formula; space group; method; powder SHG coefficient [pm/V]; maximum second-order NLO coefficient d for co-polarized fundamental and SH waves [pm/V]; Miller's rule coefficient Δ [pm/V]
CuZn₂AlS₄; I4̄2m; DFT-r2SCAN; 2.09; 2.86; 0.020